Calculated properties

crystal	symmetry	case	theory	result
Cu3Au-type PdCu3	-	-2% strain applied along the [111] axis	HSE06	near-Fermi-level density of states (DOS, window half-width ≈ 0.2 eV) 0.252 states/eV per atom; average electron speed at the Fermi level 9.963 10⁵ m/s; strain energy per atom 2.790 meV/atom; σ_uniaxial (tensile > 0) -3.406 GPa
trigonal Sn4Si3Ge	P3m1	-	r²SCAN	atomic volume 27.5 Å^3/atom
monoclinic Ag2HfSe3	C2/m	under 3 GPa pressure	PBEsol	hole effective mass (harmonic mean over directions) 0.603 m_0
orthorhombic Lu9ZnGa2	Cmmm	-	PBEsol+U	atomic volume 24.1 Å^3/atom